{"formula": "hexagonal close-packed osmium", "xc": "PBEsol + Boltzmann transport with electron-phonon scattering", "phonon-limited resistivity at 295 K (along a) [μΩ cm]": 7.81, "phonon-limited resistivity at 295 K (along c) [μΩ cm]": 5.31, "phonon-limited resistivity at 295 K (from the conductivity's mean over directions) [μΩ cm]": 6.75, "electron mean free path at 295 K, as ρλ over the phonon-limited resistivity [nm]": 8.18}